{"formula": "EtOH adsorbed on amorphous Si3N4 with 4.3 F and 4.3 NH per nm²", "case": "molecular adsorption, coverage 0.86 nm⁻²", "xc": "r2SCAN+rVV10", "remark": "one small patch, and a learned potential made the glass; the surface is metastable, as it has a lower form", "shortest bond from adsorbate O to surface Si [Å]": 1.99, "shortest hydrogen bond (O-H···N, from the adsorbate's H to the acceptor) [Å]": 1.84, "largest change in C-O bond length on adsorption [Å]": 0.032, "largest change in O-H bond length on adsorption [Å]": 0.032}